Simulation summary

| crystal | system | theory | remark | result |
|---|---|---|---|---|
| SiO₂(101) (α-cristobalite) with a surface hydroxyl density of 4.9 nm⁻² in the form of single silanols | etch step (*O)3SiF + HF(g) + H2O(g) → (*O)2SiF2 + *OH + H2O(g) (HF breaking the Si-O back bond, with H2O as the proton's relay; biaxially strained by +4%), periodic surface cell, 1.76 nm² in area | HSE06-D3(BJ)//r2SCAN+rVV10 | not checked against measurements | total binding energy of the two co-adsorbed molecules before reaction (negative if bound) -1.33 eV; energy change of reaction, separated reactants to products after desorption -0.20 eV; energy of the separated products relative to the separated reactants, at the most favourable site found -0.37 eV; reaction energy to the adsorbed products, referenced to the separated reactants, excluding desorption -0.83 eV; desorption energy of the gaseous reaction product 0.63 eV |
| amorphous InGaZnO_x (In/Ga/Zn molar ratio 2/1/2) | O atom (bonded to 2 In, 1 Ga and 1 Zn; 2.96 Å from the defect) at interstitial H (charge +1; as a hydroxyl; nearest metals In at 2.5 Å, In at 2.5 Å, In at 2.7 Å, Zn at 3.0 Å and In at 3.3 Å) | r²SCAN | not checked against measurements; a learned potential made the glass; without the cell's charged background, about 0.2 eV higher per unit of positive charge; with the core hole its sign may differ | initial-state O 1s binding energy relative to the average for oxygen in the defect-free film -0.08 eV; change in the atom's initial-state O 1s binding energy on introducing the defect 0.11 eV |
| As-for-Si substitution at the coincidence interface of TiN(001) on tetragonal MoSi₂(110) | interfacial solute density of one atom per 1.06 nm², 6:12 surface cells in coincidence at 1.7°, TiN side strained by 2.7% and -3.8% | RPBE | not checked against measurements; an idealized interface, with no sites tried inside the TiN | solute segregation energy to the energetically preferred site from a substitutional site in bulk MoSi₂ (negative if bound) -0.65 eV |
| reaction Al(Me-amd)(CH3)2* → Al(Me-amd)(CH3)* + CH3* on Al/Cu-terminated θ-CuAl2(101) | Me-amd: N,N'-dimethylacetamidinate | RPBE//rev-vdW-DF2 | the reactant is unbound in this method, so this means little | activation energy from the adsorbed reactant 0.26 eV |
| rutile tin dioxide | W_Sn center, charge +1, spin 1/2, about D2h symmetry, nucleus: O with 3 Sn at 2.06 to 2.08 Å, 3.8 Å from the atom with the most spin, mean of 4 alike | DD-PBE0 on HSE06 geometries | sensitive to the k-mesh | isotropic ¹⁷O hyperfine constant A_iso -7.50 MHz; A_dip(¹⁷O) (A∥ = A_iso + 2A_dip) -1.22 MHz; nuclear quadrupole coupling constant of ¹⁷O 6.70 MHz; ∫(ρ↑ − ρ↓) dV over the atom's Voronoi cell 0.007 electrons |
| m-hafnium oxide | nearest-neighbor Zr_Hf–W_Hf pair, charge +1, spin 1/2, about C1 symmetry, nucleus: Zr with 7 O at 2.04 to 2.29 Å, part of the defect, 3.45 Å from the atom with the most spin | PBEsol on HSE06 geometries | not checked against measurements | ⁹¹Zr quadrupole coupling constant CQ -28.8 MHz |
| amorphous In-Zn oxide (In:Zn = 1:2) | O atom (bonded to 1 In and 4 Zn at 1.97 to 2.43 Å), defect-free, quenched sample 7 | HSE06 on r2SCAN geometries | such values missed their lab check; a learned potential made the glass | NQCC C_Q for ¹⁷O 2.65 MHz |
| the reaction Al(CH3)2Cl* → Al(CH3)Cl* + CH3* on Al/Ni-terminated NiAl(110) precovered with 3.2 PF3 per nm² | 0.94 nm² cell | harmonic transition-state theory on optB88-vdW//rev-vdW-DF2 | the same calculation in rev-vdW-DF2 missed its lab check on clean surfaces' barriers; it may split as it lands; may be too fast, as any rise to the separated fragments isn't counted | base-10 logarithm of the forward reaction rate constant in s⁻¹ at 200 °C 7.9; base-10 logarithm of the forward reaction rate constant in s⁻¹ at 300 °C 8.7; base-10 logarithm of the forward reaction rate constant in s⁻¹ at 400 °C 9.2 |